Simulation summary

## baddeleyite-type HfO2, C_O–Sc_Hf pair, charge +2, spin 1/2, on the O site with 3 Hf at a mean 2.08 Å, about C1 symmetry, nucleus: C with 2 O at 1.37 to 1.42 Å, 2 Hf at 2.29 to 2.44 Å and 1 Sc at 2.65 Å, part of the defect and with the most spin
PBEsol on HSE06 geometries results
isotropic HFCC for ¹³C: 61.6 MHz
dipolar part of the ¹³C hyperfine interaction, (A∥ − A_iso)/2: 51.7 MHz
atomic spin population (Voronoi partitioning): 0.481 electrons

## cubic C in Fd-3m, Na_C, charge -1, spin 1, about C2v symmetry, nucleus: C with 4 C at 1.52 to 1.55 Å, 2.24 Å from the atom with the most spin, mean of 2 alike
HSE06 results
isotropic HFCC for ¹³C: 22.1 MHz
dipolar part of the ¹³C hyperfine interaction, (A∥ − A_iso)/2: 2.45 MHz
atomic spin population (Voronoi partitioning): 0.040 electrons
net s-electron spin within the atom's projector augmented-wave sphere: 0.006 electrons
PAW-sphere p spin population of the atom: 0.023 electrons

## 4H-SiC in P6_3mc, N_C–Ti_Si pair, 4H polytype, charge 0, spin 1/2, on the hexagonal site of C and the quasi-cubic site of Si, about Cs symmetry, nucleus: C with 3 Si at 1.83 to 1.85 Å and 1 Ti at 2.02 Å, 2.02 Å from the atom with the most spin, mean of 2 alike
DD-PBE0 on HSE06 geometries results
isotropic HFCC for ¹³C: -9.27 MHz
dipolar part of the ¹³C hyperfine interaction, (A∥ − A_iso)/2: 0.56 MHz
atomic spin population (Voronoi partitioning): 0.000 electrons

## alpha-Al2O3 in R-3c, C_O–C_O pair, charge 0, spin 1, about C1 symmetry, nucleus: C with 1 C at 1.43 Å and 3 Al at 1.97 to 2.05 Å, part of the defect, 1.43 Å from the atom with the most spin
HSE06 results
isotropic HFCC for ¹³C: 2.93 MHz
dipolar part of the ¹³C hyperfine interaction, (A∥ − A_iso)/2: -14.7 MHz
atomic spin population (Voronoi partitioning): 0.596 electrons
net s-electron spin within the atom's projector augmented-wave sphere: 0.011 electrons
PAW-sphere p spin population of the atom: 0.305 electrons

## ZrHfO4 in Pc, C_O–F_O pair, polar orthorhombic phase, Hf and Zr in alternate (001) planes, charge -2, spin 1/2, on the O site with 1 Hf and 2 Zr at a mean 2.11 Å and the O site with 2 Hf and 2 Zr at a mean 2.19 Å, about C1 symmetry, nucleus: C with 2 Zr at 2.09 to 2.15 Å and 2 Hf at 2.12 to 2.14 Å, part of the defect, 4.67 Å from the atom with the most spin
DD-PBE0 on HSE06 geometries results
isotropic HFCC for ¹³C: -0.07 MHz
dipolar part of the ¹³C hyperfine interaction, (A∥ − A_iso)/2: 0.14 MHz
atomic spin population (Voronoi partitioning): 0.000 electrons

## c-BN, C_B–S_N pair, charge +1, spin 1/2, about C3v symmetry, nucleus: C with 3 N at 1.46 Å and 1 S at 1.99 Å, part of the defect and with the most spin
r2SCAN on HSE06 geometries results
remark: in a test radical the isotropic part was over 25% off the all-electron value
isotropic HFCC for ¹³C: 146 MHz
dipolar part of the ¹³C hyperfine interaction, (A∥ − A_iso)/2: 68.7 MHz